Within DD-PBE0 on HSE06 geometries, Ga on As's site next to interstitial H in zinc-blende GaAs (space group F-43m) (charge 0, spin 1/2, about Cs symmetry, nucleus: As with 4 Ga at 2.44 to 2.46 Å, 4.11 Å from the atom with the most spin, mean of 2 alike) (remark: the isotropic part lacks core polarization) is found to have a ⁷⁵As isotropic hyperfine coupling constant a_iso of 21.1 MHz and a ⁷⁵As anisotropic hyperfine constant b (A∥ = a + 2b) of 14.6 MHz.
The arsenic–titanium complex (As_{Si}–Ti_{Si}) in 4H-silicon carbide (4H polytype, charge 0, spin 1/2, on the hexagonal site of Si and the quasi-cubic site of Si, about Cs symmetry, nucleus: As with 4 C at 1.89 to 1.94 Å, part of the defect, 3.2 Å from the atom with the most spin) was studied in DD-PBE0 on HSE06 geometries (remark: the isotropic part lacks core polarization), where its ⁷⁵As isotropic hyperfine coupling constant a_iso equals 333 MHz and its ⁷⁵As anisotropic hyperfine constant b (A∥ = a + 2b) equals 5.96 MHz.